Y₄AlO₆(AsO₄) (space group Cc) was studied in r2SCAN, where its volumetric mass density equals 4.57 g/cm³, its E_compound − E_competing phases equals 57 meV per atom and its atomisation energy per atom equals 6.48 eV atom⁻¹.

Within r2SCAN, Fe3AlTe2 (space group P63/mmc) is found to have a volume of 21 Å^3/atom.

Within r2SCAN, RbHf₄Zr₂N₇ (space group R-3m) is found to have a volume of 13 Å^3/atom.

YZrRe₂Os₂ (space group Cmc2₁) was studied in r2SCAN, where its K0 equals 241 GPa.